First-principles data

PBE0-D3(BJ)/SMD//B3LYP-D4 predicts that the aqueous cleavage of the Hf-N bond of Hf(NH2)3-NHHf(NH2)3 (a cluster model of a nitrogen-rich nitride of Hf) by F⁻ (3 extra explicit H2O, [etchant] = 1 M, incoming ligand coordinates to the metal first) (remark: this method missed its lab check; the change with temperature is unreliable; the metal has fewer neighbors than in many solids, so may react far more easily than its film; the metal may hold too few waters; ωB97M-V's barriers on metals are below measured ones; forms with a further bridge, which can be much lower, were left out) has a log10 of the Eyring rate per bond in s⁻¹ (80 °C, 1 mol/L of etchant) of 8.0.
PBE0-D3(BJ)/SMD//B3LYP-D4 gives aqueous Sc-O scission with OH⁻ as the etching species (ScF2(H2O)-OSc(OH)2(H2O) cluster for Sc2O3) (explicit solvation by 3 extra waters, 1 molar etchant, hydrolytic mechanism) (remark: this method missed its lab check; the change with temperature is unreliable; the metal has fewer neighbors than in many solids, so may react far more easily than its film; the metal may hold too few waters; ωB97M-V's barriers on metals are below measured ones; forms with a further bridge, which can be much lower, were left out) a log10 of the Eyring rate per bond in s⁻¹ (80 °C, 1 mol/L of etchant) of 6.0.
DLPNO-CCSD(T)/CBS//B3LYP-D4 plus ωB97M-V/SMD solvation predicts that Al-O bond scission in Al(OH)2(H2O)-OSi(OH)3 (Al silicate cluster model) by H2O2 in water without O-O bond cleavage (3 extra explicit H2O, [etchant] = 1 M, incoming ligand coordinates to the metal first) (remark: this method missed its lab check; the change with temperature is unreliable; the metal has fewer neighbors than in many solids, so may react far more easily than its film; the metal may hold too few waters; ωB97M-V's barriers on metals are below measured ones; forms with a further bridge, which can be much lower, were left out) has a log10 of the Eyring rate per bond in s⁻¹ (80 °C, 1 mol/L of etchant) of 2.0.
DLPNO-CCSD(T)/CBS//B3LYP-D4 plus ωB97M-V/SMD solvation predicts that F⁻-induced W–O bond scission in the WO3 model cluster WO2(OH)-OWO2OH in water (3 extra explicit H2O, [etchant] = 1 M, incoming ligand coordinates to the metal first) (remark: this method missed its lab check; the change with temperature is unreliable; the metal has fewer neighbors than in many solids, so may react far more easily than its film; the metal may hold too few waters; ωB97M-V's barriers on metals are below measured ones; forms with a further bridge, which can be much lower, were left out) has a log10 of the Eyring rate per bond in s⁻¹ (80 °C, 1 mol/L of etchant) of 8.4.